First-principles data

Formula & Theory & Near-Fermi-level density of states (DOS, window half-width ≈ 0.4 eV) [states/eV per atom] & Spin polarisation in the vicinity of the Fermi level [%] & Highest spin moment of any atom [μB] & experiment \\
\hline
full-Heusler Co2MnGa & DFT (LDA) & 0.803 & 56.29 & 2.544 & ordered moment 3 μB (L21, for Mn) \\